| Crystal | Symmetry | System | Theory | Remark | Result |
|---|---|---|---|---|---|
| oxygen vacancy (V_O) in amorphous indium gallium zinc oxide with In:Ga:Zn = 3:2:1 | - | 174-atom supercell, sample 6 | DD-PBE0 | a learned potential made the glass; not checked against measurements | E_CBM − ε(+2/0), each charge state in its own ground-state site 0.01 eV |
| H_i point defect near the interface of a-Al2O3 on a-InGa3Zn2O8 | - | on the a-InGa3Zn2O8 side, 3.0 Å from interface 2, bonds: 1 O at charge +1, 1 Ga and 1 In at charge -1 | HSE06 hybrid DFT | one site in one model; a metastable level; the glass itself may hold the carrier; not converged with the cell's size; this method missed its lab check | thermodynamic transition level ε(0/-1) relative to the valence band maximum of amorphous InGa3Zn2O8 0.63 eV; Ec − E(0/-1), amorphous InGa3Zn2O8 2.24 eV; thermodynamic transition level ε(0/-1) relative to the valence band maximum of amorphous Al2O3 0.23 eV; Ec − E(0/-1), amorphous Al2O3 5.20 eV |
| hydroxylated α-Al2O3(0001) (15.3 bridging OH/nm²) | - | band of the bend of OH bonded to two Al (the 2nd highest in wavenumber of 3 such; one mode per cell) at the reacting site before the step O-H* + Hf(MeCp)2Me(OMe) → O-Hf(MeCp)2(OMe)* + CH4, supercell cross-section 1.4 nm² | DFT (PBEsol) | not checked against measurements; less sure, as it couples to atoms that were held; rough, from few k-points | IR intensity per cell summed over both in-plane directions 17 km/mol |
| hexagonal Ru | P6_3/mmc | H interstitial defect, energetically preferred site, H with 6 neighboring Ru, referenced to H2 gas | r2SCAN+rVV10 on rescaled r2SCAN geometries | - | dissolution energy neglecting zero-point vibrations 0.27 eV; solution energy E_sol with r²SCAN ZPE 0.31 eV |
| sp²-hybridized amorphous BN | - | one HF molecule | transition-state theory on r2SCAN on r2SCAN+rVV10 geometries | not checked against measurements; the glass is a bond-switching model; may hold only below about 10^2 Pa; for the intact gas, which may also react with the glass; may be too low, as a cell with no path isn't counted; uncertain by an order of magnitude or more; a real film may be far more permeable; in some cells the gas reacts beyond the saddle | log10 of the permeation coefficient in mol/(m·s·Pa) (low-pressure limit, 25 °C, median of 2 cells) -38.5 |
| low-density non-crystalline InGaZnO4 (mass density 4.75 g/cm³) | - | O atom (bonded to 2 Ga; to 1 In and 2 Ga without the defect; 3.57 Å from the defect) at an O vacancy holding one H (charge -1; as H on metal; the missing O was bonded to 2 In and 1 Ga; nearest metals Ga at 1.9 Å, In at 2.0 Å, In at 2.2 Å, Zn at 3.3 Å and Zn at 3.4 Å) | r2SCAN meta-GGA | such values missed their lab check; a learned potential made the glass; the structure isn't a minimum in HSE06; metals trap two of the electrons, and in HSE06 such forms are almost never as stable as charge +1 | ¹⁷O C_Q -4.58 MHz; quadrupolar asymmetry parameter ηQ 0.72 |
| dissociation of SbO(OH)2 into Sb(OH)2 and O in the gas phase | - | - | PBE0-D3(BJ)//ωB97X-D3(BJ) | not checked against measurements | dissociation energy at 0 K 3.22 eV |
| reaction Ru(EtCp)* → Ru* + (EtCp)* on Ru/Si-terminated CsCl-type RuSi(110) | - | - | RPBE//rev-vdW-DF2 | this method puts whole depositions too far uphill | ΔEr (each adsorbed species calculated separately) 2.13 eV |
| indium zinc oxide (amorphous, 2 In per 1 Zn) | - | In atom (neighbours O at 2.07, 2.15, 2.20, 2.20, 2.24 and 2.29 Å; nearest metal In at 3.00 Å; 3.66 Å from the defect) at an O vacancy (charge +1; the missing O was bonded to 2 In and 2 Zn; nearest metals In at 1.8 Å, Zn at 2.3 Å, Zn at 2.6 Å, In at 2.6 Å and Zn at 3.3 Å) | LAK on r2SCAN geometries | not checked against measurements; a learned potential made the glass; it may ionize in a larger cell; the isotropic part lacks core polarization; this form is never the stable one in HSE06 | ¹¹⁵In hyperfine tensor average (Axx + Ayy + Azz)/3 93.0 MHz; weakest principal hyperfine coupling to the indium-115 nucleus 89.0 MHz; ¹¹⁵In hyperfine coupling tensor principal component (intermediate in magnitude) 89.0 MHz; ¹¹⁵In HFCC (largest-magnitude principal component) 102 MHz |
| WSi2 | I4/mmm | off-center O on W's site | RPBE + defect scattering theory | not checked against measurements; only the initial slope, as a whole at.% may add far less | Tr(Δρ0)/(3c) (c → 0) 70.9 μΩ cm per at.% |
| gas-phase reaction LaCl2(NHMe) → LaCl2 + NHMe | - | - | r2SCAN-D4//PBE0-D3(BJ) | not checked against measurements | bond dissociation energy at 298 K (as an enthalpy) 366.3 kJ mol⁻¹ |
| a-Si3N4 with 4.3 NH2/nm² and 4.3 NH/nm² | - | reaction [C2H3O2]* + HfI4 → I* + [C2H3O2]HfI3 at a full inhibitor layer of acetic acid (bound by AcOH + NH2* → C2H3O2* + NH3; 4.3 per nm²), less one molecule per cell,, surface cell area 1.16 nm², p = 10 Pa | transition-state theory on optB88-vdW//r2SCAN+rVV10 | not checked against measurements; its edge-sharing tetrahedra may be unusually reactive; one patch of a glass that a learned potential made; the slab has a lower form; with estimated vibrations | log10 of the rate constant from the adsorbed state in s⁻¹ at 250 °C -10.3 |
| CHC-covered Co/Si-terminated CoSi(100) | - | cell cross-section 1.17 nm^2 | optB88-vdW//rev-vdW-DF2 | not checked against measurements; the surface itself rearranges | average formation energy per adsorbed species at 6.0 per square nanometre, relative to CH4 and H2 in the gas phase 3.26 eV; average formation energy per adsorbed species at 6.8 per square nanometre, relative to CH4 and H2 in the gas phase 3.31 eV; average formation energy per adsorbed species at 7.7 per square nanometre, relative to CH4 and H2 in the gas phase 3.44 eV; average formation energy per adsorbed species at 9.4 per square nanometre, relative to CH4 and H2 in the gas phase 3.65 eV; average formation energy per adsorbed species at 10.2 per square nanometre, relative to CH4 and H2 in the gas phase 3.73 eV |
| orthorhombic TiP2 | Pnma | c > a > b | r2SCAN meta-GGA | - | cell length a 6.159 angstrom; b-axis lattice constant 3.350 angstrom; c lattice constant 8.267 angstrom |
| amorphous In-Ga-Zn-O (In:Ga:Zn = 2:2:1) | - | Zn atom (bonded to 4 O; 2.41 Å from the defect) at interstitial H (charge -1; as a hydroxyl; nearest metals Zn at 2.4 Å, Ga at 2.5 Å, In at 2.5 Å, In at 3.0 Å and Ga at 3.2 Å) | r2SCAN meta-GGA | not checked against measurements; a learned potential made the glass; it may ionize in a larger cell; metals trap two of the electrons, and in HSE06 such forms are almost never as stable as charge +1; without the cell's charged background, about 0.2 eV higher per unit of positive charge; with the core hole its sign may differ | initial-state chemical shift of the Zn 1s binding energy from its mean in the defect-free film -0.43 eV; Zn 1s BE shift (initial state only, same atom, defective minus pristine) 0.03 eV |
| an isolated pair of neutral Zr and Ag atoms | - | lowest electronic state found | scalar-relativistic r2SCAN | - | ε_HOMO(R = 0.3 Å) -4.41 eV; ε_HOMO(R = 0.35 Å) -4.42 eV; ε_HOMO(R = 0.4 Å) -3.14 eV; ε_HOMO(R = 0.45 Å) -3.37 eV; ε_HOMO(R = 0.5 Å) -3.74 eV; ε_HOMO(R = 0.6 Å) -3.22 eV |
| Sc-doped wurtzite GaN with Sc on 16.7% of cation sites | - | (0001) layer biaxially strained by -3%, one Ga40Sc8N48 quasirandom cell, no configurational averaging | r2SCAN meta-GGA | the same calculation in r2SCAN+rVV10 missed its lab check | optical dielectric constant normal to the c-axis 5.44; ε∞ parallel to c 5.76 |
| amorphous HfO2 with 6.7 OH/nm² | - | reaction [C4H9O3P]H* + HfI4 → [C4H9O3P]HfI3* + HI at a full inhibitor layer of butylphosphonic acid (bound by BuPO3H2 + OH* → PC4H10O3* + H2O; 3.3 per nm²), less one molecule per cell,, surface cell area 1.19 nm², p = 10 Pa | transition-state theory on rev-vdW-DF2//r2SCAN+rVV10 | not checked against measurements; one patch of a glass that a learned potential made; with estimated vibrations | Arrhenius activation energy of the reaction from the adsorbed state at 250 °C 0.87 eV; log10 of the rate constant from the adsorbed state in s⁻¹ at 250 °C 4.7; log10 kr (reverse reaction, kr in s⁻¹) at 250 °C 0.3; Arrhenius activation energy for product desorption into the gas phase at 250 °C 0.65 eV; log10 of the rate coefficient for desorption of the gaseous product in s⁻¹ at 250 °C 8.4; log10 of the reactive sticking coefficient at 250 °C -1.3 |
| isolated neutral Kr–Nb atom pair | - | lowest-lying state found, central collision (b = 0), energy in the centre-of-mass frame | scalar-relativistic PBE0 | not checked against measurements | classical turning point at 1 eV 2.272 angstrom; classical turning point at 3 eV 2.047 angstrom; classical turning point at 10 eV 1.764 angstrom; classical turning point at 30 eV 1.479 angstrom; classical turning point at 100 eV 1.168 angstrom; classical turning point at 300 eV 0.897 angstrom |
| aqueous cleavage of the Ge-O bond of GeH3-OH by H2O2 (keeping its O-O bond) | - | 3 extra explicit H2O, [etchant] = 1 M, associative pathway | LC-ωPBE-D3(BJ)/SMD//B3LYP-D4 | this method missed its lab check | Gibbs free energy of association of the separated reactants into the reactant complex at 25 °C 23.1 kJ mol⁻¹; ΔG_TS1 vs. isolated reactants (Ge–O bond making plus 4 H transfers, T = 25 °C) 90.0 kJ mol⁻¹; ΔG of the adduct intermediate with respect to the separate reactants at 25 °C 33.4 kJ mol⁻¹; relative Gibbs energy of the post-reaction complex (25 °C, separated reactants as zero) 28.0 kJ mol⁻¹ |
| F–Si(100)(2×1) with one Si–F bond per dimer atom | - | band of the Si-F stretch of F bonded to Si (8 modes per cell), supercell cross-section 1.2 nm² | r2SCAN+rVV10 | not checked against measurements; this method's intensities are noisy on Si and Ge, and weak ones by twofold or more | infrared band strength per cell for out-of-plane polarisation 280 km/mol |
| second transition state in the aqueous cleavage of the Ge-O bond of Ge(OH)3-OGe(OH)3 (a cluster model of GeO2) by H2O2 (keeping its O-O bond) | - | 3 further explicit waters, etchant at 1 mol/L, associative path; at this point: H transfer | B3LYP-D4/C-PCM | - | internuclear distance of the scissile Ge–O bond to the leaving group 1.963 angstrom; imaginary frequency (absolute value) 571 1/cm |
| cubic In2O3 | - | substitutional vanadium on the In site, Wyckoff position 24d, 6 O neighbors, mean distance 2.19 Å, chemical potentials referenced to the elemental phases (Δμi = 0) | rev-vdW-DF2 with HSE06 band edges | not checked against measurements | midgap formation energy -3.98 eV; stable charge state q at midgap EF 2 e |
| TiN(111), with a full layer of O in the places of the next N, and H on one O in three | - | N atom (in C4H12N, which has no bond to the surface; bonded to 3 H and C; donating 2 H bonds to O) of reacted BuNH2 (turned into C4H12N (with H from the slab, with no bond to the surface)), coverage 1.08 per nm² | r2SCAN ΔSCF on r2SCAN+rVV10 geometries | not checked against measurements; an idealized termination; other products may be lower | initial-state part of the N 1s shift (relative to N bonded to 2 H and C in gaseous BuNH2, after adding the adsorbate-free surface's work function) 3.21 eV |
| rock-salt MgO with 2 Sr for Mg in 16 formula units | - | one quasi-random cell, stress-free, space group Fmmm, pseudocubic axes a ≤ b ≤ c | DFT (PBEsol) | the same calculation in r2SCAN+rVV10 missed its lab check | frequency of the a-polarised soft phonon 148 1/cm; frequency of the soft mode polarized along b 148 1/cm; soft phonon frequency for polarization along c 138 1/cm; proportion of the ionic dielectric response along a arising from the soft phonon 0.22; Δε_soft/ε_ion along b 0.22; c-axis soft-mode contribution normalized to the c-axis ionic dielectric constant 0.50 |
| gas-phase reaction In(NEtMe)3 + NH3 → In(NH2)(NEtMe)2 + HNEtMe | - | - | transition-state theory on CCSD(T)//PBE0-D3(BJ) | not checked against measurements; the saddle lies below the separated products; the reactants first form a complex; the barrier from the reactants' complex may be much higher | log10 k_eff (s⁻¹) per molecule at 100 Pa co-reactant pressure and 200 °C 4.8; log10 k_eff (s⁻¹) per molecule at 100 Pa co-reactant pressure and 300 °C 4.3; log10 k_eff (s⁻¹) per molecule at 100 Pa co-reactant pressure and 400 °C 4.0 |
| freestanding 6-cation-layer (100) slab cleaved from bulk C2/m β-Ga2O3 | - | 2×1 slab supercell, top and bottom each binding 4 H2O per 35 Å² cell, (hkl) in the 12.2 × 3.0 × 5.8 Å setting | r2SCAN+rVV10 | not checked against measurements; some molecules are loosely bound and turn easily; sensitive to the arrangement of H; the k-mesh can miss a band edge | average bulk-based EA of the two surfaces 3.77 eV |
| La-doped wurtzite GaN with La on 41.7% of cation sites | - | fully relaxed, single Ga28La20N48 SQS | r2SCAN+rVV10 | - | density 6.235 g cm⁻³; effective polar phonon frequency for E ⊥ c 317 1/cm; effective polar phonon frequency parallel to c 317 1/cm |
| wurtzite ZnO | P63mc | vacancy of O next to a vacancy of O, net spin 1 μB at charge +3 and 0 μB at charge +2 | r2SCAN meta-GGA | one charge is never the lowest (negative U); the pair isn't bound at some charges; one charge would lose its carrier to a band; such energies were too low in their lab check | vertical PL energy, conduction band electron captured by the defect at q = +3 0.80 eV; vertical photoionization energy for hole emission from charge state +3 0.46 eV |
| hexagonal CaRh3B2 | P6/mmm | r2SCAN-optimized geometry | r2SCAN + spin-orbit coupling | - | ballistic-limit conductance per cross-sectional area, current crossing the (0001) plane 0.398 ×10¹⁵ S/m²; ballistic-limit conductance per cross-sectional area, current crossing the (10-10) plane 0.276 ×10¹⁵ S/m²; ballistic-limit conductance per cross-sectional area, current crossing the (11-20) plane 0.288 ×10¹⁵ S/m²; ballistic-limit conductance per cross-sectional area, current crossing the (10-11) plane 0.370 ×10¹⁵ S/m² |
| P21/c HfO2 with 3.12% of the cations replaced by Mg, charge-balanced by O vacancies at 1.56% site concentration | - | +1% biaxial strain relative to the polar phase's (001) plane, lowest-energy orientation for this phase, one Hf31MgO63 SQS cell | DFT (PBEsol) | not checked against measurements | computed bandgap (counting any defect levels) 4.01 eV |
| amorphous SiO2 with 4.1 OH/nm² | - | band of the bend of OH bonded to Si (the highest in wavenumber of 3 such; one mode per cell) at the reacting site after the step O-H* + SiH3(NiPr2) → O-SiH3* + HNiPr2, supercell cross-section 1.5 nm² | r2SCAN+rVV10 | such values missed their lab check in r2SCAN+rVV10; one small patch, and a learned potential made the glass; the product may have lower forms | vibrational frequency in the harmonic approximation 1135 1/cm; harmonic frequency of the deuterated isotopologue (D replacing H) 848 1/cm |